First-principles data

We ran r2SCAN on HSE06 geometries on a P_{Ga} center in 3C-gallium(III) phosphide (+1 charge state, S = 1/2, near-C3v symmetry) and found that its total gallium spin population is 0.12 electrons and its total phosphorus spin population is 0.88 electrons.

We ran DFT-HSE06 on a K_{Ga} center in α-gallium(III) nitride (q = +1, S = 3/2, approximate Cs symmetry) (remark: a state with opposed spins is lower; the ground state is unsure) and found that its total gallium spin population is -0.06 electrons, its total potassium spin population is 0.11 electrons and its total nitrogen spin population is 2.94 electrons.

We ran DFT-HSE06 on Mg on Ga's site next to Si on Ga's site in beta-Ga2O3 in C2/m (charge +1, spin 1/2, on the Ga site with 4 O at a mean 1.84 Å and the Ga site with 6 O at a mean 2.00 Å, about C1 symmetry) and found that its total gallium spin population is -0.01 electrons, its total magnesium spin population is 0.00 electrons, its total oxygen spin population is 1.02 electrons and its total silicon spin population is 0.00 electrons.